According to r²SCAN, KVO6S [P2_12_12_1] (temperature: 300 K) has a heat-capacity-weighted anharmonic phonon linewidth as a percentage of frequency of 3.8.

At the r²SCAN level, K2MgMo2O8·2H2O [P-1] (temperature: 300 K) shows a heat-capacity-weighted anharmonic phonon linewidth as a percentage of frequency of 3.9.

According to r²SCAN, Tb4Na5Si4O16F [I-4] (temperature: 300 K) has a heat-capacity-weighted anharmonic phonon linewidth as a percentage of frequency of 3.3.

At the r²SCAN level, Ca(HSeO3)2·H2O [P-1] (temperature: 300 K) shows a heat-capacity-weighted anharmonic phonon linewidth as a percentage of frequency of 4.3.